formula	case	theory	remark	result
amorphous In-Zn oxide (In:Zn = 1:2)	In atom (bonded to 5 O; 3.06 Å from the defect) at interstitial H (charge -1; as H on metal; nearest metals In at 1.9 Å, In at 1.9 Å, In at 3.1 Å, Zn at 3.1 Å and Zn at 3.2 Å)	LAK on r2SCAN geometries	such values missed their lab check, which had only other elements; a learned potential made the glass; usually not the lowest form at this charge	nuclear quadrupole interaction constant C_Q(¹¹⁵In) -289 MHz
the reaction CH2CHCH(CH2)O* + O* → CH2CH(O)CHCH* + OH* on Mo(110)	-	harmonic transition-state theory on RPBE//rev-vdW-DF2	-	log10 of the forward rate constant in s⁻¹ at 200 °C, per site at unit coverages 1.1; log10 of the forward rate constant in s⁻¹ at 300 °C, per site at unit coverages 3.2; log10 of the forward rate constant in s⁻¹ at 400 °C, per site at unit coverages 4.7; log10 of the reverse reaction rate per site in s⁻¹ at unit coverages and 300 °C 7.4